{"compound": "Sc3PdCu8", "space_group": "P3m1", "method": "r2SCAN", "shear modulus [GPa]": 50.4, "Young's modulus E [GPa]": 134, "ν": 0.33, "crystal density [g/cm^3]": 7.35, "bulk modulus under hydrostatic loading [GPa]": 128, "universal anisotropic index": 0.11}